{"compound": "trigonal ScHfCu₂Sn₂", "space_group": "#156", "method": "r²SCAN", "bulk modulus [GPa]": 103}
{"compound": "tetragonal ScZn₂Ga", "space_group": "#123", "method": "r²SCAN", "bulk modulus [GPa]": 87}
{"compound": "monoclinic C₁₆H₁₂CdN₂O₈", "space_group": "#13", "method": "r2SCAN+rVV10", "bulk modulus [GPa]": 19}
{"compound": "Bi4TeS5", "space_group": "C2/m", "method": "r2SCAN+rVV10", "bulk modulus [GPa]": 28}
{"compound": "tetragonal SrRhGa₄Ge₂", "space_group": "#123", "method": "r²SCAN", "bulk modulus [GPa]": 80}
{"compound": "hexagonal LaCuIn", "space_group": "#189", "method": "r²SCAN", "bulk modulus [GPa]": 66}
{"compound": "BaSrAg2S2F2", "space_group": "P4mm", "method": "r²SCAN", "bulk modulus [GPa]": 61}
{"compound": "Rb2SiF6", "space_group": "Fm-3m", "method": "r²SCAN", "bulk modulus [GPa]": 22}